Formula  Symmetry  System  Method  Remark  Result
In₇As₂Sb₅  R3m, No. 160  uniaxially strained by +1.5% along [112̄0], zero transverse strain  PET-MAD-S 1.6 (machine-learned potential)  -  lowest optical phonon at the zone centre (negative if imaginary) 20.94 cm⁻¹
Ti₄AgZn  P4/mmm, No. 123  -  WC  -  density of states within about 0.4 eV of the Fermi level 0.837 states/eV per atom
PdV  Pm3̄m, No. 221  -  DFT (LDA)  doubtful  mean Fermi velocity 2.967 10⁵ m/s; spin polarisation near the Fermi level 33.59 %
MgCdSSe  Pmm2, No. 25  (010) biaxial strain, ε = +0.8%  BEEF-vdW  -  energy relative to the unstrained cell 0.721 meV/atom; mean in-plane stress, positive in tension 0.643 GPa
SrMgCu₂Hg₂  P3̄m1, No. 164  -  DFT-HSE06  without LO-TO splitting  highest zone-center phonon frequency 193 cm⁻¹
Sr₂Cu₃Ge  R3̄m, No. 166  -  DFT-HSE06  doubtful: it includes the strain energy of another functional's geometry  formation energy -0.06 eV per atom
Sb₄O₂S₂TeSe  Cm, No. 8  -1% uniaxial strain parallel to [010]  TM  -  theoretical band gap 0.70 eV
Pb3CdSSe3  Imm2  +1% biaxial strain in the (001) plane, other dimensions held  rVV10  without LO-TO splitting  highest zone-center phonon frequency 203 cm⁻¹
Ta2WRh  Fm-3m  -  PET-OMat-S (machine-learned potential)  -  shear modulus (Hill average) 85.53 GPa; Young's modulus (Hill average) 228.8 GPa; elastic constant C11 338.2 GPa; elastic constant C12 182.4 GPa; elastic constant C44 91.05 GPa; Poisson's ratio (Hill average) 0.337
MgGa₂HfO₆  R3, No. 146  -  MACE-MPA-0 (machine-learned potential)  -  elastic constant C44 61.82 GPa; Poisson's ratio (Hill average) 0.307; longitudinal speed of sound in a polycrystal 6.132 km/s; transverse speed of sound in a polycrystal 3.237 km/s; elastic Debye temperature 486.9 K
B4NP2As  Pmm2  -  r²SCAN+rVV10+SOC  -  hole mass (harmonic mean over directions) 0.285 m_e
In₂Al₂PAs₃  P3m1, No. 156  -  DFT-r2SCAN  -  volume 24.9 Å³ per atom